formula & space group & case & method & remark & result \\
\hline
PbCd₂S₃ & P3̄m1 & - & GGA-PBEsol & - & mh* (harmonic average over directions) 0.468 m_e \\
ZnMg₅ & Amm2 & ε_biax = +2% in the (100) plane & r2SCAN meta-GGA & - & average DOS within approximately ±0.2 eV of the Fermi level 0.322 states/eV per atom; total energy per atom referenced to zero strain 5.097 meV per atom; mean in-plane stress (negative in compression) 1.801 GPa \\
Ga₃Cu₁₂Ge & Fmm2 & - & r2SCAN meta-GGA & - & average DOS within approximately ±0.4 eV of the Fermi level 0.288 states/eV per atom \\
scandium dioxide & C2/m & ε_biax = +1.2% in the (001) plane & BLYP & - & mh* (harmonic average over directions) 1.740 m_e \\
GeBi₂Se₂Te₂ & R3̄m & - & HSE12s & - & average DOS within approximately ±0.2 eV of the Fermi level 0.400 states/eV per atom \\
Ga₃AgBa & I4mm & shear strain of +3.38% between the [001] and [100] directions & DFT-LDA & - & average DOS within approximately ±0.2 eV of the Fermi level 0.433 states/eV per atom \\
cubic sodium tantalate & Pm3̄m & - & r2SCAN meta-GGA & - & Hill-averaged shear modulus GH 121.7 GPa; Young's modulus (Voigt–Reuss–Hill average) 306.8 GPa; single-crystal elastic constant C11 483.0 GPa; single-crystal elastic constant C12 78.17 GPa; single-crystal elastic constant C44 85.50 GPa \\
AuIrMnV & Pmmm & - & DFT-LDA & doubtful & average DOS within approximately ±0.2 eV of the Fermi level 0.629 states/eV per atom; average band velocity magnitude at EF 3.230 10⁵ m/s; near-EF spin polarization -35.35 %; Hill-averaged shear modulus GH 139.1 GPa; Young's modulus (Voigt–Reuss–Hill average) 349.8 GPa; maximum local spin moment 2.630 Bohr magnetons \\
In₂Mg₂S₃Te₂ & P3̄m1 & - & vdW-DF-C09 & - & mh* (harmonic average over directions) 0.261 m_e \\
Ge₇Si₆C & R3m & - & MACE-MPA-0 (machine-learned potential) & - & bulk modulus B0 75 GPa \\
Mn₆Hf₂B & Fm3̄m & - & vdW-DF2 & - & average DOS within approximately ±0.2 eV of the Fermi level 1.034 states/eV per atom; near-EF spin polarization -32.22 %; maximum local spin moment 1.861 Bohr magnetons \\
VNi & P4/mmm & - & GGA-PBEsol & - & formation enthalpy -0.20 eV per atom \\
CoIr₃ & I4/mmm & uniaxially strained by +2% along [001] & GGA-PBEsol & - & mean transverse strain ε_trans -0.581 % \\
Al₅As₄Sb & I4̄ & - & HSE06 hybrid DFT & - & Debye temperature from elastic constants 377.9 K \\
Ag₄Au₃Sr₂ & Fmmm & uniaxially strained by +0.75% along [001] & r2SCAN meta-GGA & - & cell parameter a 5.551 Å; b lattice parameter 9.688 Å; lattice constant c 14.58 Å; mass density 10.14 g/cm3; mean nearest-neighbour distance 2.883 Å; minimum distance from Sr to its nearest neighbors 3.272 Å \\
Ir₇Zr & Fm3̄m & uniaxially strained by -2% along [110] & GFN1-xTB (tight binding) & - & volume 16.3 Å³/atom \\